Computed values

Within r²SCAN, orthorhombic YGa4 in Imma is found to have a worst-axis ρ_0λ of 19.6 ×10⁻¹⁶ Ω m².
ZrCo2Zn in Fm-3m was studied in r²SCAN, where its AFM ordering temperature (T_N) equals 497 K, its magnetic transition temperature from mean-field theory (MFT) equals 634 K, its Weiss temperature θ_W equals -590 K, its spin wave (SW) bandwidth W_SW equals 601 meV and its maximum magnon velocity equals 190 km s⁻¹.